DFT results

crystal, system, method, remark, Hirshfeld charge on the Zr atom [e], least positive Hirshfeld charge on one methoxo ligand [e], most positive Hirshfeld charge on one methoxo ligand [e], Hirshfeld charge on the trimethylsiloxo ligand [e], Hirshfeld spin population on the Zr atom, lowest Hirshfeld spin population on one methoxo ligand
gaseous Zr(OMe)3(OSiMe3)⁻, "doublet, anion of: trimethoxo(trimethylsiloxo)zirconium", ωB97X-D3(BJ), the ion is at best metastable, 0.55, -0.37, -0.35, -0.47, 0.82, 0.03